[r2SCAN+rVV10] clean W(110), Mo(CO)6 adsorbed on a full inhibitor layer of methanethiol (bound by MeSH → CH3S* + ½ H2; 8.1 per nm²), 1.48 nm² supercell (remark: not checked against measurements): molecular adsorption energy (negative if bound) = -0.44 eV
[optB86b-vdW on r2SCAN geometries] HfN (Fm-3m), Li on Hf's site, rich limits set by the pure elements or spontaneous vacancies, ignoring other compounds (remark: not checked against measurements): solution energy (Hf-rich, Li from bulk Li) = 0.16 eV, solution energy (N-rich, Li from bulk Li) = -1.50 eV
[rev-vdW-DF2//r2SCAN+rVV10] amorphous HfO2 with 6.7 OH per nm², reaction Hf(NMe2)4 → HfC8H24N4(H)* (in which the surface's O-H bond parts, with what it took from the surface in brackets; Hf(NMe2)4 = tetrakis(dimethylamido)hafnium) at a full inhibitor layer of methoxytrimethylsilane (bound by SiMe3(OMe) + H* → SiC3H9* + CH4O; 2.5 per nm²), 1.19 nm² cell (remark: not checked against measurements; a product has no bond to the surface, and might desorb; one patch of a glass that a learned potential made): reaction energy (from the separated reactants to the adsorbed products) = -0.58 eV
[scalar-relativistic MP2] pair of neutral Fe and Tl atoms in vacuum, lowest state found, classical two-body scattering using the repulsive portion of V(R), COM collision energy (remark: not checked against measurements; less sure, as one determinant describes the pair poorly): momentum-transfer cross section (at 100 eV) = 4.76 Å², momentum-transfer cross section (at 300 eV) = 2.96 Å²
[HSE] beta-Ga2O3, substitutional Co on the Ga site (CoGa), charge +1, spin 1/2, on the Ga site with 6 O at a mean 2.00 Å, about Cs symmetry, nucleus: Ga with 4 O at 1.83 to 1.91 Å, 3.4 Å from the atom with the most spin, mean of 2 alike (remark: the isotropic part lacks core polarization): isotropic ⁶⁹Ga hyperfine coupling a = 7.41 MHz, axial ⁶⁹Ga hyperfine coupling b (A∥ = a + 2b) = 0.62 MHz
[HSE06 on r2SCAN+rVV10 geometries] wz-ZnO with a cation-site Mg concentration of 33.3%, biaxially strained (-1%) (0001) film, single Zn32Mg16O48 SQS, coherent polarization reversal through the layered hexagonal phase: computed band gap (at the transition state) = 3.74 eV
[r2SCAN on HSE06 geometries] Si, F-C pair (F(i)–C(i)), charge 0, spin 1/2, about Cs symmetry, nucleus: Si with 4 Si at 2.32 to 2.36 Å, 3.29 Å from the atom with the most spin, mean of 2 alike (remark: sensitive to the k-mesh; the isotropic part lacks core polarization): isotropic ²⁹Si hyperfine coupling a = -31.9 MHz, axial ²⁹Si hyperfine coupling b (A∥ = a + 2b) = -4.57 MHz
[rev-vdW-DF2] layer of adsorbed acetylacetonate ligands on the Al/Ni-terminated NiAl(110) surface, 1.64 nm² cell, acac: acetylacetonate (remark: the surface itself rearranges; at best metastable in rev-vdW-DF2; may be far too high, as forms that rebuild the surface were set aside): work function (4.9 per nm²) = 3.52 eV, mean Bader charge per adsorbate (4.9 per nm²) = -1.11 e
[GGA-PBEsol] rutile TiO2 with 2 In for Ti and 1 Mo for Ti in 8 formula units, lowest arrangement found, stress-free, space group Imm2, the ideal rutile cell's axes a ≤ b (remark: not checked against measurements; the cell is polar, so this may be a frozen ferroelectric's response; undoped rutile TiO2 comes out much too soft; includes local shifts around the defects): ionic polarization from formal charges = 16.8 μC/cm²
[CCSD(T) with measured sublimation enthalpies] conversion of one MoO2I2(g) with 3 H2(g) to Mo(s), releasing 2 H2O(g) and 2 HI(g): reaction enthalpy at 298 K = -0.52 eV
[r2SCAN on HSE06 geometries] C (Fd-3m), N on C's site next to a vacancy of C, charge -1, spin 1, about C3v symmetry, nucleus: C with 4 C at 1.54 to 1.56 Å, 2.45 Å from the atom with the most spin, mean of 6 alike: net spin on the atom (in its Voronoi cell) = 0.031 electrons
[r²SCAN] Ni2Al3 (No. 164), Al_Ni–V_Ni defect complex (remark: not checked against measurements; a lower path may exist): migration volume (in the basal plane) = 2.0 Å³, Vineyard attempt frequency (in the basal plane) = 36 THz, magnitude of the saddle's imaginary frequency (in the basal plane) = 3.1 THz